Simulation summary

According to r²SCAN-D4//ωB97X-D3(BJ), the gas-phase ion-pair formation e⁻ + SnCl2(py) → SnCl2⁻ + pyridine⁺ + e⁻ (py: pyridine) (remark: not checked against measurements) has an Eth (thermochemical, 0 K) of 8.20 eV.